{"compound": "Mn2SiP4O14", "space_group": "C2/c", "method": "r²SCAN+U shifted to the HSE06 gap", "photon energy at which the direct absorption coefficient reaches 1 μm⁻¹ [eV]": 6.59, "computed E_onset − E_g [eV]": 1.13, "photon energy at which the direct absorption coefficient reaches 10 μm⁻¹ [eV]": 8.25, "coefficient of direct absorption for 589 nm light [per μm]": 0.00, "ideal PCE at 0.5 μm absorber thickness (direct transitions only) [%]": 0.0}
{"compound": "PuTlSiS4", "space_group": "P-1", "method": "r²SCAN+rVV10 shifted to the HSE06 gap", "photon energy at which the direct absorption coefficient reaches 1 μm⁻¹ [eV]": 2.86, "computed E_onset − E_g [eV]": 0.11, "photon energy at which the direct absorption coefficient reaches 10 μm⁻¹ [eV]": 4.48, "coefficient of direct absorption for 589 nm light [per μm]": 0.00, "ideal PCE at 0.5 μm absorber thickness (direct transitions only) [%]": 5.9}
{"compound": "Ga2ThBr6", "space_group": "Pnnm", "method": "r²SCAN+rVV10 shifted to the HSE06 gap", "photon energy at which the direct absorption coefficient reaches 1 μm⁻¹ [eV]": 3.99, "computed E_onset − E_g [eV]": 0.44, "photon energy at which the direct absorption coefficient reaches 10 μm⁻¹ [eV]": 4.31, "coefficient of direct absorption for 589 nm light [per μm]": 0.00, "ideal PCE at 0.5 μm absorber thickness (direct transitions only) [%]": 0.1}
{"compound": "C12H13N3O6", "space_group": "P21", "method": "r²SCAN+rVV10 shifted to the HSE06 gap", "photon energy at which the direct absorption coefficient reaches 1 μm⁻¹ [eV]": 3.18, "computed E_onset − E_g [eV]": 0.07, "photon energy at which the direct absorption coefficient reaches 10 μm⁻¹ [eV]": 3.20, "coefficient of direct absorption for 589 nm light [per μm]": 0.00, "ideal PCE at 0.5 μm absorber thickness (direct transitions only) [%]": 2.8}
{"compound": "ZrIn2Cl5F", "space_group": "I4mm", "method": "r²SCAN+rVV10 shifted to the HSE06 gap", "photon energy at which the direct absorption coefficient reaches 1 μm⁻¹ [eV]": 4.01, "computed E_onset − E_g [eV]": 0.63, "photon energy at which the direct absorption coefficient reaches 10 μm⁻¹ [eV]": 4.32, "coefficient of direct absorption for 589 nm light [per μm]": 0.00, "ideal PCE at 0.5 μm absorber thickness (direct transitions only) [%]": 0.1}
{"compound": "C10H24Cl3CuN", "space_group": "P-1", "method": "r²SCAN+rVV10 shifted to the HSE06 gap", "photon energy at which the direct absorption coefficient reaches 1 μm⁻¹ [eV]": 3.14, "computed E_onset − E_g [eV]": 0.34, "photon energy at which the direct absorption coefficient reaches 10 μm⁻¹ [eV]": 3.16, "coefficient of direct absorption for 589 nm light [per μm]": 0.00, "ideal PCE at 0.5 μm absorber thickness (direct transitions only) [%]": 2.2}
{"compound": "AgXe2F10P", "space_group": "I4/mcm", "method": "r²SCAN+rVV10 shifted to the HSE06 gap", "photon energy at which the direct absorption coefficient reaches 1 μm⁻¹ [eV]": 2.87, "computed E_onset − E_g [eV]": 0.17, "photon energy at which the direct absorption coefficient reaches 10 μm⁻¹ [eV]": 3.06, "coefficient of direct absorption for 589 nm light [per μm]": 0.00, "ideal PCE at 0.5 μm absorber thickness (direct transitions only) [%]": 5.7}
{"compound": "InCuCsCl6", "space_group": "C2", "method": "r²SCAN+rVV10 shifted to the HSE06 gap", "photon energy at which the direct absorption coefficient reaches 1 μm⁻¹ [eV]": 3.18, "computed E_onset − E_g [eV]": 0.25, "photon energy at which the direct absorption coefficient reaches 10 μm⁻¹ [eV]": 4.08, "coefficient of direct absorption for 589 nm light [per μm]": 0.00, "ideal PCE at 0.5 μm absorber thickness (direct transitions only) [%]": 1.0}
{"compound": "B2F4", "space_group": "P21/c", "method": "r²SCAN+rVV10 shifted to the HSE06 gap", "photon energy at which the direct absorption coefficient reaches 1 μm⁻¹ [eV]": 6.67, "computed E_onset − E_g [eV]": 0.15, "photon energy at which the direct absorption coefficient reaches 10 μm⁻¹ [eV]": 6.87, "coefficient of direct absorption for 589 nm light [per μm]": 0.00, "ideal PCE at 0.5 μm absorber thickness (direct transitions only) [%]": 0.0}
{"compound": "C15H14FeO4", "space_group": "Cc", "method": "r²SCAN+rVV10 shifted to the HSE06 gap", "photon energy at which the direct absorption coefficient reaches 1 μm⁻¹ [eV]": 4.36, "computed E_onset − E_g [eV]": 0.00, "photon energy at which the direct absorption coefficient reaches 10 μm⁻¹ [eV]": 5.37, "coefficient of direct absorption for 589 nm light [per μm]": 0.00, "ideal PCE at 0.5 μm absorber thickness (direct transitions only) [%]": 0.0}
{"compound": "ordered Ga0.25Al1.75O3", "space_group": "R-3", "method": "r²SCAN shifted to the HSE06 gap", "photon energy at which the direct absorption coefficient reaches 1 μm⁻¹ [eV]": 7.44, "computed E_onset − E_g [eV]": 0.04, "photon energy at which the direct absorption coefficient reaches 10 μm⁻¹ [eV]": 7.98, "coefficient of direct absorption for 589 nm light [per μm]": 0.00, "ideal PCE at 0.5 μm absorber thickness (direct transitions only) [%]": 0.0}
{"compound": "LaScO2Se", "space_group": "Cmcm", "method": "r²SCAN shifted to the HSE06 gap", "photon energy at which the direct absorption coefficient reaches 1 μm⁻¹ [eV]": 3.19, "computed E_onset − E_g [eV]": 0.12, "photon energy at which the direct absorption coefficient reaches 10 μm⁻¹ [eV]": 3.37, "coefficient of direct absorption for 589 nm light [per μm]": 0.00, "ideal PCE at 0.5 μm absorber thickness (direct transitions only) [%]": 2.7}
{"compound": "AcBaBS4", "space_group": "P21/m", "method": "r²SCAN shifted to the HSE06 gap", "photon energy at which the direct absorption coefficient reaches 1 μm⁻¹ [eV]": 3.80, "computed E_onset − E_g [eV]": 0.36, "photon energy at which the direct absorption coefficient reaches 10 μm⁻¹ [eV]": 4.38, "coefficient of direct absorption for 589 nm light [per μm]": 0.00, "ideal PCE at 0.5 μm absorber thickness (direct transitions only) [%]": 0.5}
{"compound": "Sr2CN2Cl2", "space_group": "C2/m", "method": "r²SCAN shifted to the HSE06 gap", "photon energy at which the direct absorption coefficient reaches 1 μm⁻¹ [eV]": 6.01, "computed E_onset − E_g [eV]": 0.54, "photon energy at which the direct absorption coefficient reaches 10 μm⁻¹ [eV]": 6.06, "coefficient of direct absorption for 589 nm light [per μm]": 0.00, "ideal PCE at 0.5 μm absorber thickness (direct transitions only) [%]": 0.0}
{"compound": "Al2ZnS4", "space_group": "Pm", "method": "r²SCAN shifted to the HSE06 gap", "photon energy at which the direct absorption coefficient reaches 1 μm⁻¹ [eV]": 4.17, "computed E_onset − E_g [eV]": 1.14, "photon energy at which the direct absorption coefficient reaches 10 μm⁻¹ [eV]": 4.96, "coefficient of direct absorption for 589 nm light [per μm]": 0.00, "ideal PCE at 0.5 μm absorber thickness (direct transitions only) [%]": 0.4}
{"compound": "C6H6AgNO4", "space_group": "P21/c", "method": "r²SCAN+rVV10 shifted to the HSE06 gap", "photon energy at which the direct absorption coefficient reaches 1 μm⁻¹ [eV]": 3.41, "computed E_onset − E_g [eV]": 0.27, "photon energy at which the direct absorption coefficient reaches 10 μm⁻¹ [eV]": 4.08, "coefficient of direct absorption for 589 nm light [per μm]": 0.00, "ideal PCE at 0.5 μm absorber thickness (direct transitions only) [%]": 1.7}
{"compound": "Al2CaF8", "space_group": "C2/c", "method": "r²SCAN shifted to the HSE06 gap", "photon energy at which the direct absorption coefficient reaches 1 μm⁻¹ [eV]": 9.98, "computed E_onset − E_g [eV]": 0.20, "photon energy at which the direct absorption coefficient reaches 10 μm⁻¹ [eV]": 10.90, "coefficient of direct absorption for 589 nm light [per μm]": 0.00, "ideal PCE at 0.5 μm absorber thickness (direct transitions only) [%]": 0.0}
{"compound": "Rb3TlS3", "space_group": "C2/m", "method": "r²SCAN+rVV10 shifted to the HSE06 gap", "photon energy at which the direct absorption coefficient reaches 1 μm⁻¹ [eV]": 2.91, "computed E_onset − E_g [eV]": 0.04, "photon energy at which the direct absorption coefficient reaches 10 μm⁻¹ [eV]": 3.31, "coefficient of direct absorption for 589 nm light [per μm]": 0.00, "ideal PCE at 0.5 μm absorber thickness (direct transitions only) [%]": 5.7}
{"compound": "Tl3FrBr4", "space_group": "Cmmm", "method": "r²SCAN shifted to the HSE06 gap+SOC", "photon energy at which the direct absorption coefficient reaches 1 μm⁻¹ [eV]": 3.07, "computed E_onset − E_g [eV]": 0.08, "photon energy at which the direct absorption coefficient reaches 10 μm⁻¹ [eV]": 3.72, "coefficient of direct absorption for 589 nm light [per μm]": 0.00, "ideal PCE at 0.5 μm absorber thickness (direct transitions only) [%]": 3.7}
{"compound": "CdLaNaCl6", "space_group": "P-31c", "method": "r²SCAN+rVV10 shifted to the HSE06 gap", "photon energy at which the direct absorption coefficient reaches 1 μm⁻¹ [eV]": 5.78, "computed E_onset − E_g [eV]": 0.06, "photon energy at which the direct absorption coefficient reaches 10 μm⁻¹ [eV]": 5.94, "coefficient of direct absorption for 589 nm light [per μm]": 0.00, "ideal PCE at 0.5 μm absorber thickness (direct transitions only) [%]": 0.0}
{"compound": "SrTl2F8", "space_group": "C2/m", "method": "r²SCAN shifted to the HSE06 gap", "photon energy at which the direct absorption coefficient reaches 1 μm⁻¹ [eV]": 4.43, "computed E_onset − E_g [eV]": 0.14, "photon energy at which the direct absorption coefficient reaches 10 μm⁻¹ [eV]": 5.29, "coefficient of direct absorption for 589 nm light [per μm]": 0.00, "ideal PCE at 0.5 μm absorber thickness (direct transitions only) [%]": 0.0}
{"compound": "TaAgCl6", "space_group": "R-3", "method": "r²SCAN+rVV10 shifted to the HSE06 gap", "photon energy at which the direct absorption coefficient reaches 1 μm⁻¹ [eV]": 3.11, "computed E_onset − E_g [eV]": 0.04, "photon energy at which the direct absorption coefficient reaches 10 μm⁻¹ [eV]": 3.18, "coefficient of direct absorption for 589 nm light [per μm]": 0.00, "ideal PCE at 0.5 μm absorber thickness (direct transitions only) [%]": 3.4}
{"compound": "C14H15NOS", "space_group": "Pc", "method": "r²SCAN+rVV10 shifted to the HSE06 gap", "photon energy at which the direct absorption coefficient reaches 1 μm⁻¹ [eV]": 4.53, "computed E_onset − E_g [eV]": 0.04, "photon energy at which the direct absorption coefficient reaches 10 μm⁻¹ [eV]": 4.64, "coefficient of direct absorption for 589 nm light [per μm]": 0.00, "ideal PCE at 0.5 μm absorber thickness (direct transitions only) [%]": 0.0}
{"compound": "Cu2CsAtCl2", "space_group": "P21/m", "method": "r²SCAN+rVV10 shifted to the HSE06 gap", "photon energy at which the direct absorption coefficient reaches 1 μm⁻¹ [eV]": 3.31, "computed E_onset − E_g [eV]": 0.28, "photon energy at which the direct absorption coefficient reaches 10 μm⁻¹ [eV]": 3.96, "coefficient of direct absorption for 589 nm light [per μm]": 0.00, "ideal PCE at 0.5 μm absorber thickness (direct transitions only) [%]": 2.5}
{"compound": "PaBa3F10", "space_group": "Cmcm", "method": "r²SCAN shifted to the HSE06 gap", "photon energy at which the direct absorption coefficient reaches 1 μm⁻¹ [eV]": 4.17, "computed E_onset − E_g [eV]": 0.92, "photon energy at which the direct absorption coefficient reaches 10 μm⁻¹ [eV]": 9.18, "coefficient of direct absorption for 589 nm light [per μm]": 0.00, "ideal PCE at 0.5 μm absorber thickness (direct transitions only) [%]": 0.1}
{"compound": "ErRbO2", "space_group": "R-3m", "method": "r²SCAN shifted to the HSE06 gap", "remark": "4f levels left out", "photon energy at which the direct absorption coefficient reaches 1 μm⁻¹ [eV]": 5.36, "computed E_onset − E_g [eV]": 0.23, "photon energy at which the direct absorption coefficient reaches 10 μm⁻¹ [eV]": 5.66, "coefficient of direct absorption for 589 nm light [per μm]": 0.00, "ideal PCE at 0.5 μm absorber thickness (direct transitions only) [%]": 0.0}
{"compound": "VThO4F", "space_group": "C2/m", "method": "r²SCAN shifted to the HSE06 gap", "photon energy at which the direct absorption coefficient reaches 1 μm⁻¹ [eV]": 4.90, "computed E_onset − E_g [eV]": 0.26, "photon energy at which the direct absorption coefficient reaches 10 μm⁻¹ [eV]": 5.20, "coefficient of direct absorption for 589 nm light [per μm]": 0.00, "ideal PCE at 0.5 μm absorber thickness (direct transitions only) [%]": 0.0}
{"compound": "BiCmBr6", "space_group": "C2", "method": "r²SCAN+rVV10 shifted to the HSE06 gap", "photon energy at which the direct absorption coefficient reaches 1 μm⁻¹ [eV]": 4.52, "computed E_onset − E_g [eV]": 0.24, "photon energy at which the direct absorption coefficient reaches 10 μm⁻¹ [eV]": 4.90, "coefficient of direct absorption for 589 nm light [per μm]": 0.00, "ideal PCE at 0.5 μm absorber thickness (direct transitions only) [%]": 0.0}
{"compound": "Cs4HfTe4", "space_group": "I-42m", "method": "r²SCAN+rVV10 shifted to the HSE06 gap", "photon energy at which the direct absorption coefficient reaches 1 μm⁻¹ [eV]": 3.11, "computed E_onset − E_g [eV]": 0.02, "photon energy at which the direct absorption coefficient reaches 10 μm⁻¹ [eV]": 3.38, "coefficient of direct absorption for 589 nm light [per μm]": 0.00, "ideal PCE at 0.5 μm absorber thickness (direct transitions only) [%]": 3.3}
{"compound": "PbNaClF2", "space_group": "Cmcm", "method": "r²SCAN shifted to the HSE06 gap+SOC", "photon energy at which the direct absorption coefficient reaches 1 μm⁻¹ [eV]": 5.20, "computed E_onset − E_g [eV]": 0.36, "photon energy at which the direct absorption coefficient reaches 10 μm⁻¹ [eV]": 5.25, "coefficient of direct absorption for 589 nm light [per μm]": 0.00, "ideal PCE at 0.5 μm absorber thickness (direct transitions only) [%]": 0.0}
{"compound": "PbIrRbH6", "space_group": "P3m1", "method": "r²SCAN shifted to the HSE06 gap", "photon energy at which the direct absorption coefficient reaches 1 μm⁻¹ [eV]": 3.14, "computed E_onset − E_g [eV]": 0.30, "photon energy at which the direct absorption coefficient reaches 10 μm⁻¹ [eV]": 3.30, "coefficient of direct absorption for 589 nm light [per μm]": 0.00, "ideal PCE at 0.5 μm absorber thickness (direct transitions only) [%]": 2.8}
{"compound": "MnSrBaS3", "space_group": "Cmcm", "method": "r²SCAN+rVV10 shifted to the HSE06 gap", "photon energy at which the direct absorption coefficient reaches 1 μm⁻¹ [eV]": 3.37, "computed E_onset − E_g [eV]": 0.59, "photon energy at which the direct absorption coefficient reaches 10 μm⁻¹ [eV]": 3.56, "coefficient of direct absorption for 589 nm light [per μm]": 0.00, "ideal PCE at 0.5 μm absorber thickness (direct transitions only) [%]": 1.8}